{"formula": "hydroxylated (101) surface of α-cristobalite SiO2, 4.9 OH nm⁻², all single silanols", "case": "reaction Hf-O-H* + Sn(NMe2)4 → Hf-O-Sn(NMe2)3* + HNMe2 (next cycle's ligand exchange; following O-H* + HfCl4 → O-HfCl3* + HCl and then O-HfCl3* + H2O → O-HfCl2(OH)* + HCl and then O-HfCl2(OH)* + H2O → O-HfCl(OH)2* + HCl and then O-HfCl(OH)2* + H2O → O-Hf(OH)3* + HCl; the grafted Hf is bonded to one O and one OH of the surface), 1.63 nm² surface cell", "xc": "transition-state theory on ωB97M-V//r²SCAN+rVV10", "remark": "r2SCAN+rVV10 missed its lab check on barriers; the products lie above the transition state", "log10[k(100 °C)/s⁻¹], starting from the adsorbed state": 11.5, "log10[k(200 °C)/s⁻¹], starting from the adsorbed state": 11.8, "log10[k(300 °C)/s⁻¹], starting from the adsorbed state": 12.0, "log10[k(400 °C)/s⁻¹], starting from the adsorbed state": 12.1}
{"formula": "an O vacancy near the interface of amorphous Al2O3 on amorphous InGaZn4O7", "case": "3.8 Å into the amorphous InGaZn4O7 from interface 2, at a site bonded to 1 Ga + 1 In + 1 Zn, Fermi level at the VBM of amorphous InGaZn4O7, against O2 molecules", "xc": "HISS", "remark": "one site in one model; the defect moves or rebonds away from this site; a nearby site is lower; a lower state of another sort isn't counted; not converged with the cell's size; a lower structure may be missing; not checked against measurements", "formation energy of the defect with charge q = +2 [eV]": -0.57}
{"formula": "reaction HCN* → CH* + N* on Si-terminated ZrSi2(021) (axes c < a < b)", "xc": "rev-vdW-DF2", "r(C···N) of the scissile bond in the transition structure [Å]": 2.16, "transition-state imaginary-mode wavenumber with immobile slab atoms, sign dropped [1/cm]": 219, "net Bader charge on the adsorbate in the activated complex [e]": -2.56, "ΔZPE‡ (forward) [eV]": -0.09}
{"formula": "clean Ru(0001)", "case": "tricarbonyl(trimethylenemethane)ruthenium adsorbed on a full inhibitor layer of methanesulfonic acid (bound by MeSO3H → CH3SO3* + ½ H2; 5.7 per nm²), less one molecule per cell,, 1.57 nm² supercell", "xc": "transition-state theory on r²SCAN+rVV10", "remark": "not checked against measurements; with estimated vibrations", "Arrhenius E_des for intact molecular desorption at 250 °C [eV]": 0.55, "log10 of the prefactor of molecular desorption in s⁻¹ at 250 °C": 17.6, "log10(k_des/s⁻¹) for molecular desorption at 150 °C": 11.0, "log10(k_des/s⁻¹) for molecular desorption at 250 °C": 12.3}